DFT results

At the DD-r2SCAN level, a Ta substitutional on Hf in m-hafnium(IV) oxide (M_tot = 1 μ_B at q = 0, M_tot = 2 μ_B at q = -1) (remark: the host also self-traps holes; such values missed their lab check) shows a photoluminescence linewidth at 0 K for recombination of a valence-band hole with the defect in charge state -1 of 0.54 eV.